First-principles data

Calculations on C40 WSi2 with r²SCAN yield a rms displacement at 298 K (W, c) of 0.048 Å, a rms displacement at 298 K (W, perpendicular to c) of 0.045 Å, a rms displacement at 298 K (Si, c) of 0.060 Å and a rms displacement at 298 K (Si, perpendicular to c) of 0.060 Å.

Calculations on the Sc 2p core level of Heusler SnNi2Sc (Fm-3m) (reference: scandium, in space group 194) with r²SCAN yield a binding energy from the Fermi level of 398.42 eV, a binding energy shift of 0.12 eV, an initial state part of the shift of -0.26 eV and a screening part of the shift of 0.38 eV.

With r2SCAN + spin-orbit coupling, we obtain for Tc2P3 (C2/m) (remark: The undoped crystal's own electrons and holes change the coefficient by 10 μV/K or more up to 10²¹ per cm³ at 300 K, up to 10²¹ at 600 K and up to 10²¹ at 900 K, and the second set's often at heavier doping and lower temperature too. Those values hang on the overlap, and on giving electrons and holes the same relaxation time. r2SCAN can close a real gap. HSE06 gives these bands no gap) a undoped carriers of each sign (300 K) of 5.1e+21 per cm³, a undoped carriers of each sign (600 K) of 5.1e+21 per cm³ and a undoped carriers of each sign (900 K) of 5.2e+21 per cm³.

With r2SCAN+rVV10, we obtain for Au2BaSiSe3S (P1) (at 300 kelvin) a lattice thermal conductivity within one 100 nm grain (a) of 1.3 W/(m K), a lattice thermal conductivity within one 100 nm grain (b) of 0.74 W/(m K) and a lattice thermal conductivity within one 100 nm grain (c) of 0.79 W/(m K).

With r²SCAN, we obtain for Mg5CaAs4 (P-3m1) (at 600 kelvin) a frequency below which heat is carried in 100 nm grains (50%) of 78 cm-1 and a frequency below which heat is carried in 100 nm grains (90%) of 215 cm-1.

Calculations on TeSe2 (C2) with r2SCAN + spin-orbit coupling (remark: The undoped crystal's own electrons and holes change the coefficient by 10 μV/K or more up to 10¹⁹ per cm³ at 900 K, and the second set's often at heavier doping and lower temperature too. Those values hang on the gap, and on giving electrons and holes the same relaxation time. r2SCAN usually makes a gap too narrow. HSE06 gives these bands a gap of 1.05 eV) yield a undoped Seebeck coefficient with scattering by density of states (600 K) of -523 μV/K and a undoped Seebeck coefficient with scattering by density of states (900 K) of -317 μV/K.

Calculations on InScBa2S5 (Cmc2_1) with r2SCAN+rVV10 and r2SCAN yield a strongest infrared line of 214 cm-1, a strongest infrared line's intensity of 577 km/mol, a total infrared intensity of 3939 km/mol and a highest polar longitudinal frequency of 364 cm-1.

With r2SCAN+rVV10, we obtain for Ag3SbSe2S2 (C2) (remark: without LO-TO splitting) a top optical phonon of 339 cm-1.

Calculations on TiZnBaSe4 (P4/nbm) with r2SCAN+rVV10 yield a rms displacement along one axis at 298 K (Ba) of 0.130 Å, a rms displacement along one axis at 298 K (Zn) of 0.124 Å, a rms displacement along one axis at 298 K (Ti) of 0.102 Å and a rms displacement along one axis at 298 K (Se) of 0.117 Å.

Calculations on PbAg2O2 (C2/c) with r²SCAN yield a strongest infrared line of 294 cm-1, a strongest infrared line's intensity of 761 km/mol, a total infrared intensity of 2427 km/mol and a highest polar longitudinal frequency of 534 cm-1.

With HSE06 + spin-orbit coupling, we obtain for negative charge carriers (e⁻) in AuCoS2 (R-3m) a Seebeck coefficient at 300 K (doping 1e+18 per cm³) of -587 μV/K, a Seebeck coefficient at 300 K (doping 1e+19 per cm³) of -390 μV/K, a Seebeck coefficient at 300 K (doping 1e+20 per cm³) of -200 μV/K and a Seebeck coefficient at 300 K (doping 1e+21 per cm³) of -77 μV/K.

Calculations on Al2Cu2TeSe3 (C2) with r²SCAN yield an elastic constant (C44) of 40.6 GPa, an elastic constant (C55) of 27.0 GPa, an elastic constant (C66) of 40.9 GPa, an elastic constant (C15) of -11.2 GPa, an elastic constant (C25) of 1.4 GPa and an elastic constant (C35) of 11.3 GPa.